Calculated properties

Cs2Bi2PaS6 [C2/m]
functional: r2SCAN+rVV10
energy above hull: 40 meV/atom
cohesive energy: 4.12 eV/atom
density: 5.16 g/cm³
formation energy with spin-orbit coupling: -1.150 eV/atom

C18H26N4O10S2 [P-1, No. 2]
functional: r2SCAN+rVV10 shifted to the HSE06 gap
refractive index at long wavelengths: 1.73
electronic permittivity: 2.98
refractive index at 589 nm: 1.77
birefringence at long wavelengths: 0.178
birefringence at 589 nm: 0.210
Abbe number: 23

La2Rh3AgAs4 [P-4m2]
functional: DFT-r2SCAN
plasma frequency: 3.55 eV
rms Fermi velocity: 4.39 ×10⁵ m/s
resistivity times mean free path: 18.3 ×10⁻¹⁶ Ω m²
lowest plasma frequency: 2.34 eV
highest plasma frequency: 4.02 eV
resistivity times mean free path along best axis: 14.4 ×10⁻¹⁶ Ω m²

Sr2HfCl8 [C2/m]
functional: r2SCAN+rVV10
volume: 28.5 Å³/atom